DFT results

Within RPBE//rev-vdW-DF2, acac ligand detachment from Ru(acac)3* to give Ru(acac)2* + acac* on Ru(0001) with H preadsorbed at 5.0 × 10¹⁴ atoms/cm² (1.59 nm² cell, acac: acetylacetonate) (remark: the search may have missed a lower arrangement of the layer; any barrier to entering the layer is left out; DFT didn't follow the whole path) is found to have an E_TS − E(gas-phase reactant) of 1.60 eV.